Task: estimate the r2SCAN+rVV10 result for the etch step (*O)(*Si)(*SiF)SiF + HF(g) → (*O)(*Si)SiF2 + *SiHF (HF breaking the Si-Si dimer bond; O inserted in one of its back bonds) on dimerized Si(100)-(2×1) with one terminal Si-F bond per dimer atom (1.18 nm² cell).
Answer: Si-F distance at the transition state (a bond that the reaction forms) 1.96 Å, Si-H distance at the transition state (a bond that the reaction forms) 2.03 Å, scissile F–H bond length in the transition structure 1.02 angstrom, TS bond distance of the Si–Si bond cleaved in the reaction 3.01 angstrom and transition-state imaginary frequency ν‡ (lower limit) 390 cm^-1

Q: What does r2SCAN+rVV10 give for the etch step (*O)3SiF + HF(g) + H2O(g) → (*O)2SiF2 + *OH + H2O(g) (HF breaking the Si-O back bond, with H2O as the proton's relay) on α-quartz SiO2(10-10) with 7.6 vicinal silanols per nm² (1.31 nm² cell) (remark: the reference surface relaxed to a lower form)?
A: The Si-F separation at the saddle point (bond formed in the reaction) is 1.81 angstrom, the O-H distance at the transition state (a bond that the reaction forms, shorter of two) is 1.09 Å, the O-H distance at the transition state (a bond that the reaction forms, longer of two) is 1.92 Å, the F-H separation at the saddle point (bond broken in the reaction) is 1.30 angstrom, the O-H separation at the saddle point (bond broken in the reaction) is 0.99 angstrom and the Si-O separation at the saddle point (bond broken in the reaction) is 1.71 angstrom.

Q: What does r2SCAN+rVV10 give for the etch step (*Ge)(*GeH)(*Si)SiF + HF(g) + H2O(g) → (*GeH)(*Si)SiF2 + *GeH + H2O(g) (HF breaking the Si-Ge back bond, with H2O as the proton's relay) on Si₀.₅Ge₀.₅(100)(2×1) with two H per dimer (one on each atom) (at the Si that starts bonded to F at 1.61, Si at 2.36, Ge at 2.39 and Ge at 2.46 Å, whose 2.39 Å bond breaks, 1.22 nm² cell) (remark: one random arrangement of the alloy; the saddle covers only a later part of the step)?
A: The Si-F distance at the transition state (a bond that the reaction forms) is 1.65 Å, the O-H distance at the transition state (a bond that the reaction forms) is 0.98 Å, the Ge-H distance at the transition state (a bond that the reaction forms) is 1.91 Å, the scissile F–H bond length in the transition structure is 1.69 angstrom, the scissile O–H bond length in the transition structure is 1.15 angstrom and the scissile Si–Ge bond length in the transition structure is 3.18 angstrom.